DFT results

When Zn on Si's site next to interstitial O in diamond cubic Si (Fd-3m) (charge -1, spin 1/2, about Cs symmetry, nucleus: Si with 4 Si at 2.36 to 2.37 Å, 5.56 Å from the atom with the most spin) is calculated with PBEsol on HSE06 geometries, the integrated spin magnetization in the atom's Voronoi volume is 0.053 electrons.
When the (V_Si + V_C) complex in 4H-SiC (P6₃mc) (4H polytype, charge -3, spin 1/2, on the hexagonal site of C and the quasi-cubic site of Si, about Cs symmetry, nucleus: Si with 3 C at 1.90 to 1.95 Å, 3.06 Å from the atom with the most spin, mean of 2 alike) is calculated with HSE06, the integrated spin magnetization in the atom's Voronoi volume is 0.099 electrons, the PAW-sphere s spin population of the atom is 0.006 electrons, the atomic p spin population ρp (PAW sphere) is 0.021 electrons and the d-projected spin magnetization within the atom's PAW sphere is 0.011 electrons.
We ran PBEsol on HSE06 geometries on the (V_O + F_O) complex in baddeleyite-type HfO₂ (charge -2, spin 1/2, on the O site with 4 Hf at a mean 2.20 Å and the O site with 3 Hf at a mean 2.08 Å, about C1 symmetry, nucleus: Hf with 6 O at 2.13 to 2.32 Å, 3.17 Å from the atom with the most spin) and found that its integrated spin magnetization in the atom's Voronoi volume is 0.163 electrons.